compound, symmetry, theory, theoretical band gap [eV]
Li11Si6As5Te22, C2, hybrid DFT (HSE06), 1.42
L12 Ir3Zr, -, DFT (r2SCAN), 0.00
Br3ClGe, "P63mc, no. 186", rev-vdW-DF2, 2.18
Cs3I5KRb, "R3m, no. 160", G0W0 with spin-orbit coupling, 6.14
GeRb2S3, "C2/m, no. 12", hybrid DFT (HSE06), 3.27
K2O, Pnma, hybrid DFT (HSE06), 3.67
K2O5S2, "P21/m, no. 11", DFT (r2SCAN), 3.79
KLi2BAs2, I4/mmm, hybrid DFT (HSE06), 1.88